{"formula": "KCu4S3", "sg": "P4/mmm, #123", "xc": "DFT (r2SCAN)", "formation energy from the elements [eV per atom]": -0.52}
{"formula": "SrAgF4", "sg": "I4/mcm", "xc": "DFT (r2SCAN)", "shortest Ag–F distance [Å]": 2.09, "shortest Sr–F distance [Å]": 2.49}
{"formula": "La3Au3Bi4", "sg": "I-43d", "xc": "r2SCAN+rVV10 and r2SCAN", "elastic stiffness constant C11 [GPa]": 122, "elastic stiffness constant C12 [GPa]": 51.0, "elastic stiffness constant C44 [GPa]": 41.0}
{"formula": "Ti3SeCl7", "sg": "P3, #143", "case": "at 600 kelvin", "xc": "r2SCAN+U+rVV10", "wavenumber below which modes carry 50% of the heat in a polycrystal with 100 nm grains [cm⁻¹]": 46, "wavenumber below which modes carry 90% of the heat in a polycrystal with 100 nm grains [cm⁻¹]": 118}